DFT results

[r2SCAN+rVV10] TiN(111), with a full layer of O in the places of the next N, and H on one O in three, reaction O-H* + Ru(cymene)(chd) → O-Ru(chd)(cymene·H)* (Ru(cymene)(chd) = (1,3-cyclohexadiene)(p-cymene)ruthenium), 0.93 nm² cell (remark: this method missed its lab check on barriers; crowded by its periodic images; from a constrained structure, not a true saddle): E_a from the adsorbed state = 1.36 eV
[r2SCAN+rVV10] amorphous HfO2 surface bearing 6.7 OH groups per nm², reaction ZnEt2 → ZnEt* + Et* (ZnEt2 = diethylzinc), supercell area of 1.19 nm² (remark: this method missed its lab check on barriers; one patch of a glass that a learned potential made): E_a from the adsorbed state = 0.53 eV, transition-state energy relative to the separated reactants = -0.54 eV
[HSE06-D3(BJ)//r2SCAN+rVV10] CH3-terminated a-SiO2 (a proxy for SiOCH, with Si-CH3 and OH coverages of 2.8 and 1.4 nm⁻², respectively) holding the species formed in O-H* + WCl5 → O-WCl4* + HCl, reaction WCl4* + H2 → WHCl3* + HCl, supercell area of 1.45 nm² (remark: not checked against measurements; one patch of a glass that a learned potential made; the reference surface relaxed to a lower form; the slab may have a lower form): E_a from the adsorbed state = 0.95 eV, transition-state energy relative to the separated reactants = 0.90 eV, ΔE_r for forming the adsorbed products from the non-interacting reactants = 0.51 eV, reaction energy between isolated reactants and isolated products = 0.89 eV, E_des of the gaseous product = 0.38 eV